Simulation summary

Within MACE-MPA-0 (machine-learned potential), hexagonal La$_{2}$Co$_{2}$I (P$\bar{6}$m2) is found to have a V/N of 26.0 Å³/atom.

Within SCAN, FrNa2AsS4 (I-42m) (+1.5% biaxial strain in the (100) plane) is found to have a strain energy per atom of 1.396 meV/atom and an average in-plane stress (tensile positive) of 0.533 GPa.

orthorhombic LuSi (lutetium monosilicide) (Cmcm) was studied in DFT-HSE06, where its V/N equals 20.1 Å³/atom.

Within DFT-PBEsol, tetragonal Nb$_{2}$WAu$_{2}$ (I4/mmm) is found to have an E$_{form}$ of -0.14 eV/atom.

Within DFT-r2SCAN, hexagonal ScAgO$_{2}$ (P6$_{3}$/mmc) (P = 12 GPa) is found to have a V/N of 12.8 Å³/atom.

Within MACE-MPA-0 (machine-learned potential), ZrCoPtZn (F-43m) (remark: without LO-TO splitting) is found to have a highest phonon wavenumber at q = 0 (without LO–TO splitting) of 200 cm-1.

Within AM05, orthorhombic BaAg$_{2}$SiSe$_{2}$S$_{2}$ (Fmm2) (remark: doubtful: the cell and its end members may not have kept one structure) is found to have an excess enthalpy over a mechanical mixture of I$\bar{4}$2m BaAg$_{2}$SiSe$_{4}$ and I$\bar{4}$2m BaAg$_{2}$SiS$_{4}$ of 6.856 meV/atom.

Within DD-r2SCANH, tetragonal BeCN$_{2}$ (I$\bar{4}$m2) (biaxially strained by +1.5% in the (001) plane) is found to have a calculated smallest direct gap of 6.763 eV.

trigonal AsSeI (P3m1) was studied in rev-vdW-DF2, where its E$_{form}$ equals -0.32 eV/atom.

cubic Ca$_{2}$FeWO$_{6}$ (Fm$\bar{3}$m) was studied in PET-OMat-S (machine-learned potential) (remark: without LO-TO splitting), where its highest phonon wavenumber at q = 0 (without LO–TO splitting) equals 907 cm-1.

Within DFT-PBEsol, PtNi5 (P4/mmm) is found to have a net magnetization of 0.58 μB per atom.

Within DFT-PBEsol, orthorhombic LiInSi$_{2}$O$_{6}$ (C222) (remark: without LO-TO splitting) is found to have a highest phonon wavenumber at q = 0 (without LO–TO splitting) of 1095 cm-1.

Within r2SCAN+rVV10, Hg3Zn5S5Se3 (P3m1) (-2.4% biaxial strain in the (0001) plane) is found to have a strain energy per atom of 9.169 meV/atom and an average in-plane stress (tensile positive) of -2.736 GPa.

trigonal InGa$_{2}$Al$_{3}$Sb$_{6}$ (P3m1) (P = 4 GPa) was studied in DFT-r2SCAN, where its lowest Γ-point phonon frequency excluding acoustic modes (imaginary reported as negative) equals 27.24 cm-1.

In5GaAs2Sb4 (P3m1) was studied in SG4, where its lowest Γ-point phonon frequency excluding acoustic modes (imaginary reported as negative) equals 24.31 cm-1.

Within DFT-r2SCAN, monoclinic LaBiO$_{4}$ (C2/c) (remark: doubtful) is found to have a hole effective mass (harmonic mean over directions) of 2.343 m0.